Simulation summary

Q: What does mBEEF give for Ag3PtMg2O6 [No. 12]?
A: The computed energy gap is 0.00 eV.

Q: What does HLE16 give for the (110) facet of In2KClBr2 [No. 139] (film thickness 6.4 Å)?
A: The computed energy gap is 3.83 eV.

Q: What does r2SCAN give for the (010) surface of RbTlCdSe2 [C2/m] (4.4 Å film)?
A: The computed energy gap is 2.43 eV.

Task: estimate the vdW-DF2 result for a sheet of ZrTiSe2Te2 [Pm] (1 layer).
Answer: computed energy gap 0.00 eV

Task: estimate the HSE12s result for YIr2O6 [P-31m] (remark: not the ground state).
Answer: computed energy gap 0.21 eV

Q: What does PBEsol give for the (110) facet of TaNaN2 [No. 122] (film thickness 7.5 Å)?
A: The computed energy gap is 0.98 eV.

Task: estimate the HISS result for the (110) facet of MoScO4F [No. 12] (film thickness 10.5 Å).
Answer: computed energy gap 6.03 eV

Task: estimate the HSE06 result for the (11-20) facet of dizirconium carbide [No. 166] (film thickness 8.3 Å).
Answer: computed energy gap 0.00 eV